{"formula": "MoSi2-type Ti2Pd", "sg": "No. 139", "case": "(001) in-plane biaxial strain of -0.75%", "xc": "PBEsol", "product of resistivity and electron mean free path in the ab plane [10⁻¹⁶ Ω m²]": 10.33, "bulk resistivity × MFP, c direction [10⁻¹⁶ Ω m²]": 12.82, "energy relative to the unstrained structure [meV/atom]": 1.088, "mean in-plane stress σ∥ (positive = tensile) [GPa]": -1.319}
{"formula": "HfVNbN3", "sg": "No. 107", "xc": "PBEsol", "product of resistivity and electron mean free path in the ab plane [10⁻¹⁶ Ω m²]": 4.648, "bulk resistivity × MFP, c direction [10⁻¹⁶ Ω m²]": 164.1, "Poisson's ratio (Voigt–Reuss–Hill average)": 0.334, "longitudinal sound speed in the polycrystalline material [km s⁻¹]": 6.732, "aggregate shear-wave velocity VS [km s⁻¹]": 3.364, "ΘD (elastic) [K]": 515.6}
{"formula": "omega-Ti", "xc": "PBEsol", "product of resistivity and electron mean free path in the ab plane [10⁻¹⁶ Ω m²]": 13.36, "bulk resistivity × MFP, c direction [10⁻¹⁶ Ω m²]": 14.86}
{"formula": "WTiN", "sg": "No. 160", "case": "lattice parameters set to WMoN values", "xc": "r²SCAN", "product of resistivity and electron mean free path in the ab plane [10⁻¹⁶ Ω m²]": 10.76, "bulk resistivity × MFP, c direction [10⁻¹⁶ Ω m²]": 6.993}
{"formula": "gamma-MoC", "xc": "PBE", "product of resistivity and electron mean free path in the ab plane [10⁻¹⁶ Ω m²]": 15.54, "bulk resistivity × MFP, c direction [10⁻¹⁶ Ω m²]": 19.12}
{"formula": "CoRuAl2", "sg": "No. 123", "case": "superlattice period 1 + 1", "xc": "PBEsol", "product of resistivity and electron mean free path in the ab plane [10⁻¹⁶ Ω m²]": 9.364, "bulk resistivity × MFP, c direction [10⁻¹⁶ Ω m²]": 10.45, "Poisson's ratio (Voigt–Reuss–Hill average)": 0.257, "longitudinal sound speed in the polycrystalline material [km s⁻¹]": 7.058, "aggregate shear-wave velocity VS [km s⁻¹]": 4.036, "ΘD (elastic) [K]": 578.5}
{"formula": "AuCuAl2", "sg": "No. 156", "xc": "PBEsol", "product of resistivity and electron mean free path in the ab plane [10⁻¹⁶ Ω m²]": 10.31, "bulk resistivity × MFP, c direction [10⁻¹⁶ Ω m²]": 11.38, "Poisson's ratio (Voigt–Reuss–Hill average)": 0.398, "longitudinal sound speed in the polycrystalline material [km s⁻¹]": 4.204, "aggregate shear-wave velocity VS [km s⁻¹]": 1.734, "ΘD (elastic) [K]": 236.2}
{"formula": "Al", "case": "(001) in-plane biaxial strain of +1.5%", "xc": "PBE", "product of resistivity and electron mean free path in the ab plane [10⁻¹⁶ Ω m²]": 4.998, "bulk resistivity × MFP, c direction [10⁻¹⁶ Ω m²]": 5.191}
{"formula": "L10 AuCu", "sg": "No. 123", "xc": "PBEsol", "product of resistivity and electron mean free path in the ab plane [10⁻¹⁶ Ω m²]": 7.909, "bulk resistivity × MFP, c direction [10⁻¹⁶ Ω m²]": 8.738}
{"formula": "RuIr", "sg": "No. 164", "xc": "r²SCAN", "product of resistivity and electron mean free path in the ab plane [10⁻¹⁶ Ω m²]": 4.910, "bulk resistivity × MFP, c direction [10⁻¹⁶ Ω m²]": 5.786}
{"formula": "beta-brass (CuZn)", "sg": "No. 221", "case": "under biaxial strain of +2% in the (111) plane, other dimensions fixed", "xc": "r²SCAN", "product of resistivity and electron mean free path in the ab plane [10⁻¹⁶ Ω m²]": 7.246, "bulk resistivity × MFP, c direction [10⁻¹⁶ Ω m²]": 7.185, "energy relative to the unstrained structure [meV/atom]": 9.408, "mean in-plane stress σ∥ (positive = tensile) [GPa]": 5.803}
{"formula": "TaAl", "sg": "P4/mmm", "xc": "r²SCAN", "product of resistivity and electron mean free path in the ab plane [10⁻¹⁶ Ω m²]": 14.73, "bulk resistivity × MFP, c direction [10⁻¹⁶ Ω m²]": 8.634}
{"formula": "D022 HfAl3", "xc": "PBEsol", "product of resistivity and electron mean free path in the ab plane [10⁻¹⁶ Ω m²]": 14.88, "bulk resistivity × MFP, c direction [10⁻¹⁶ Ω m²]": 15.71}
{"formula": "gamma-CuTi-type ZrAg", "case": "external pressure of 9 GPa", "xc": "PBEsol", "product of resistivity and electron mean free path in the ab plane [10⁻¹⁶ Ω m²]": 11.01, "bulk resistivity × MFP, c direction [10⁻¹⁶ Ω m²]": 14.67}
{"formula": "Ag2InGa", "sg": "P4/mmm", "case": "on the lattice of Ag2InSn", "xc": "PBEsol", "product of resistivity and electron mean free path in the ab plane [10⁻¹⁶ Ω m²]": 8.267, "bulk resistivity × MFP, c direction [10⁻¹⁶ Ω m²]": 9.558}
{"formula": "WGeSi", "sg": "No. 107", "xc": "PBE", "product of resistivity and electron mean free path in the ab plane [10⁻¹⁶ Ω m²]": 49.83, "bulk resistivity × MFP, c direction [10⁻¹⁶ Ω m²]": 34.86}
{"formula": "CaF2-type CoSi2", "case": "uniaxial strain ∥ [001]: -3%, transverse dimensions constant", "xc": "RPBE", "product of resistivity and electron mean free path in the ab plane [10⁻¹⁶ Ω m²]": 9.039, "bulk resistivity × MFP, c direction [10⁻¹⁶ Ω m²]": 9.689, "energy relative to the unstrained structure [meV/atom]": 9.253, "uniaxial stress σ (positive in tension) [GPa]": -7.777}
{"formula": "hcp Li", "sg": "P63/mmc", "case": "-1.5% uniaxial strain along [0001]", "xc": "PBE", "product of resistivity and electron mean free path in the ab plane [10⁻¹⁶ Ω m²]": 9.556, "bulk resistivity × MFP, c direction [10⁻¹⁶ Ω m²]": 9.523}
{"formula": "IrCuGa2", "sg": "No. 123", "case": "lattice parameters set to IrCuAl2 values", "xc": "r²SCAN", "product of resistivity and electron mean free path in the ab plane [10⁻¹⁶ Ω m²]": 17.41, "bulk resistivity × MFP, c direction [10⁻¹⁶ Ω m²]": 8.999}
{"formula": "δ′-NbN", "case": "(0001) in-plane biaxial strain of +2.4%", "xc": "PBEsol", "product of resistivity and electron mean free path in the ab plane [10⁻¹⁶ Ω m²]": 20.52, "bulk resistivity × MFP, c direction [10⁻¹⁶ Ω m²]": 13.86, "energy relative to the unstrained structure [meV/atom]": 26.55, "mean in-plane stress σ∥ (positive = tensile) [GPa]": 16.14}
{"formula": "AlCu", "sg": "No. 166", "xc": "LDA", "product of resistivity and electron mean free path in the ab plane [10⁻¹⁶ Ω m²]": 6.488, "bulk resistivity × MFP, c direction [10⁻¹⁶ Ω m²]": 9.917}
{"formula": "CdI2-type PdTe2", "case": "(0001) in-plane biaxial strain of +1.6%", "xc": "PBE", "product of resistivity and electron mean free path in the ab plane [10⁻¹⁶ Ω m²]": 12.94, "bulk resistivity × MFP, c direction [10⁻¹⁶ Ω m²]": 15.38, "energy relative to the unstrained structure [meV/atom]": 4.377, "mean in-plane stress σ∥ (positive = tensile) [GPa]": 1.734}
{"formula": "Ca2N", "sg": "No. 166", "case": "external pressure of 1 GPa", "xc": "PBEsol", "product of resistivity and electron mean free path in the ab plane [10⁻¹⁶ Ω m²]": 21.49, "bulk resistivity × MFP, c direction [10⁻¹⁶ Ω m²]": 218.9}
{"formula": "Nb2Mo3", "sg": "No. 166", "xc": "r²SCAN", "product of resistivity and electron mean free path in the ab plane [10⁻¹⁶ Ω m²]": 8.095, "bulk resistivity × MFP, c direction [10⁻¹⁶ Ω m²]": 8.983, "Poisson's ratio (Voigt–Reuss–Hill average)": 0.331, "longitudinal sound speed in the polycrystalline material [km s⁻¹]": 6.056, "aggregate shear-wave velocity VS [km s⁻¹]": 3.047, "ΘD (elastic) [K]": 399.6, "experimental value": "Nb0.4Mo0.6 (alloy, bcc, Im-3m): Debye temperature 429 K (calorimetric)"}